{"formula": "La2Ir", "sg": "No. 166", "case": "(0001) facet, slab: large", "xc": "RPBE", "RPBE-calculated adsorption energy E_ads for CO [eV]": -0.68}
{"formula": "Ce2Ta2C3", "sg": "No. 12", "xc": "DFT-PBEsol", "bulk modulus K [GPa]": 186}
{"formula": "Mg2MnN2", "sg": "No. 71", "xc": "DFT-HSE06", "computed smallest direct gap [eV]": 0.49}
{"formula": "Sr2HfTiO6", "sg": "No. 7", "xc": "the study of doping limits (r2SCAN, against HSE06's band edges)", "p-type pinning level E_pin − E_VBM [eV]": 1.30, "n-type Fermi-level limit below EC [eV]": -0.76}
{"formula": "Zr3O3N2", "sg": "No. 36", "xc": "DFT-r2SCAN", "computed band gap [eV]": 3.18}
{"formula": "MgZnBe3Se3S2", "sg": "No. 36", "case": "carriers: holes", "xc": "HSE06 with spin-orbit coupling where it matters, averaged at 300 K, over all directions", "average hole effective mass (HSE06) [m0]": 0.64}
{"formula": "Cu3VTe3Se", "sg": "No. 160", "xc": "DFT-HSE06", "computed band gap [eV]": 1.05}
{"formula": "Hf2W3N6", "sg": "P63/mcm", "xc": "DFT-r2SCAN", "ΔEf [eV atom⁻¹]": -1.01}
{"formula": "Li4TaN3", "sg": "No. 73", "xc": "DFT-r2SCAN", "ΔEf [eV atom⁻¹]": -1.05}
{"formula": "Ba2HfTiO6", "sg": "No. 225", "xc": "the study of doping limits (r2SCAN, against HSE06's band edges)", "p-type pinning level E_pin − E_VBM [eV]": 0.85, "n-type Fermi-level limit below EC [eV]": -0.56}
{"formula": "K2UW2O10", "sg": "No. 62", "xc": "DFT-r2SCAN", "magnetic moment per atom [Bohr magnetons per atom]": 0.00}
{"formula": "Be2GaPN4", "sg": "No. 121", "case": "(001) facet", "xc": "DFT-r2SCAN", "surface formation energy [J m-2]": 2.71}